Calculated properties

chalcopyrite LiInTe2 in I-42d, (110) slab, 4.6 Å thick film
functional: GGA-PBEsol
conduction band minimum below the vacuum level: 3.91 eV

AlGaAs2 in P3m1, (11-20) surface, 12.0 Å film
functional: PBE+D3(BJ)
conduction band minimum below the vacuum level: 3.89 eV

t-HfO2, (100) slab, 7.2 Å thick film
functional: GGA-PBE
conduction band minimum below the vacuum level: 2.09 eV
measured: HfO2 (phase not stated): electron affinity 2.5 eV

zinc-blende TlBi, (110) slab, 5.0 Å thick film
functional: GGA-PBE
conduction band minimum below the vacuum level: 3.88 eV

ZnSiO3 in C2/m, (001) surface, 16.6 Å film
functional: GGA-PBEsol
conduction band minimum below the vacuum level: 4.88 eV

WSeTe in R3m, ultrathin sheet, 3L
functional: B3LYP
remark: doubtful
conduction band minimum below the vacuum level: 2.66 eV

w-BN in P63mc, (11-20) surface, 8.9 Å film
functional: GGA-PBE
conduction band minimum below the vacuum level: 2.81 eV
measured: BN (cubic, F-43m): electron affinity -0.3 eV

LiF, film, in (001) orientation,, ca. 10 Å thick
functional: MS2
conduction band minimum below the vacuum level: 0.62 eV